Simulation summary

When gaseous SnCl4 (name: tin tetrachloride) is calculated with ωB97X-D3(BJ), the centre-to-ligand Sn–Cl distance is 2.275 Å, the θ_min(Cl–Sn–Cl) is 109 ° and the largest Cl–Sn–Cl bond angle is 110 °.

We ran ωB97X-D3(BJ) on the saddle point for the gas-phase SnCl4 + HI → SnCl3I + HCl protonolysis reaction (reaction path with spin multiplicity 1) and found that its length of the Sn-Cl bond being cleaved is 2.49 Å, its Mayer bond order of the breaking Sn–Cl bond is 0.65, its length of the H-I bond being cleaved is 1.86 Å, its Mayer bond order of the breaking H–I bond is 0.51, its r_Sn–I (forming bond) is 2.88 Å and its MBO(Sn···I) for the bond being formed is 0.66.

We ran ωB97X-D3(BJ) on the pre-abstraction complex for SnCl2 + H → SnCl + HCl (gas phase) (in the doublet electronic state) and found that its tin–chlorine distance for the bond that the reaction cleaves is 2.32 Å, its MBO(Sn–Cl) for the bond broken during the reaction is 1.00, its H-Cl bond distance (bond that forms during the reaction) is 3.27 Å and its Mayer bond order for the hydrogen–chlorine bond established in the course of the reaction is 0.03.

We ran ωB97X-D3(BJ) on gaseous SnCl2I (name: dichloroiodotin) and found that its centre-to-ligand Sn–Cl distance is 2.321 Å, its distance between Sn and I is 2.643 Å, its Cl-Sn-Cl bond angle is 105 ° and its Cl–Sn–I valence angle is 109 °.